r2SCAN meta-GGA run on non-crystalline InGaZnO4, O atom (neighbours Ga at 1.85 Å (which has 4 O), Zn at 1.87 Å (3 O), In at 2.27 Å (6 O), In at 2.39 Å (6 O); 3.02 Å from the defect) at an O vacancy (charge 0; the missing O was bonded to 2 Ga and 1 Zn; nearest metals Ga at 1.6 Å, Ga at 1.6 Å, Zn at 2.0 Å, Zn at 3.8 Å and In at 3.8 Å) (remark: not checked against measurements; a learned potential made the glass; with the core hole its sign may differ) finished: O 1s binding energy shift without final-state effects, relative to the O average in the defect-free film = 0.43 eV, initial-state O 1s core-level shift (CLS) from the same atom's binding energy in the pristine structure = 0.19 eV